DFT results

## BaTi3Nb4O17 (#63)
r2SCAN results
field gradient Vzz (Ba): -21.0 ×10²¹ V/m²
field gradient's asymmetry (Ba): 0.79
quadrupole coupling size (Ba): 120 MHz
highest NQR line (Ba): 65.8 MHz

## Ni5GaP2 (#71)
r2SCAN results
field gradient Vzz (Ga): 6.22 ×10²¹ V/m²
field gradient's asymmetry (Ga): 0.07
quadrupole coupling size (Ga): 25.7 MHz
highest NQR line (Ga): 12.9 MHz
field gradient Vzz (P): -4.80 ×10²¹ V/m²
field gradient's asymmetry (P): 0.09

## AcBi2O4At (#123)
r2SCAN results
field gradient Vzz (Bi): -14.4 ×10²¹ V/m²
field gradient's asymmetry (Bi): 0.00
quadrupole coupling size (Bi): 147 MHz
highest NQR line (Bi): 24.5 MHz
field gradient Vzz (Ac): -34.5 ×10²¹ V/m²
field gradient's asymmetry (Ac): 0.00

## LaRh2Bi (R-3m)
r2SCAN results
field gradient Vzz (Bi): 22.0 ×10²¹ V/m²
field gradient's asymmetry (Bi): 0.00
quadrupole coupling size (Bi): 225 MHz
highest NQR line (Bi): 37.4 MHz